DFT results

At the RPBE level, Cu_ad on fcc Cu(311) (surface reconstruction not considered) (remark: the same calculation in r2SCAN missed its lab check) shows a diffusion barrier Em along [0-11] of 0.28 eV, a total diffusion barrier along [0-11] (formation energy plus migration barrier) of 0.46 eV, a migration energy barrier transverse to [0-11] of 0.84 eV and an Ea (E_f + Em) for diffusion across [0-11] of 1.02 eV. According to DFT-r2SCAN, a suspended 0.59 nm diameter [100]-oriented nanowire of AlIr [Pm-3m] (periodic Al3Ir3 cell of 6 atoms, current parallel to the wire, at 300 K) (remark: not checked against measurements; magnetic here, unlike the bulk, perhaps spuriously; functionals differ widely on its moments; its moments gain little, and may vanish with more k-points; a lower magnetic state may have been missed) has a ballistic conductance of 4.00 G₀, a Sharvin conductance per unit cross section GSh/A of 1.15 ×10¹⁵ S/m², a ballistic conductance per unit area relative to bulk of 3.57, a ratio of electrical conductivity to that of the bulk for a common constant relaxation time of 2.73 and a G↑/(G↑ + G↓) in the ballistic limit (↑ = majority spin) of 50 %.